Calculated properties

compound	system	method	remark	ΔE vs. polar Pca21 film [meV per formula unit]
Mg-substituted Pbca ZrO$_2$ (antipolar orthorhombic), Mg/(all cations) = 3.12%, compensating O vacancy site fraction = 1.56%	coherent with the (111) plane of the polar phase at +1% biaxial strain, in its own most stable orientation, one SQS supercell (Zr$_{31}$MgO$_{63}$)	HSE06 on r2SCAN+rVV10 geometries	not checked against measurements	2.9
polar orthorhombic (Pca21) HfO2 with Mg on 3.12% of the cation sites and compensating vacancies on 1.56% of the O sites	clamped to the polar phase's (111) plane at -1% biaxial strain, in its own lowest orientation, one quasi-random Hf31MgO63 cell	r2SCAN+rVV10	not checked against measurements	0.0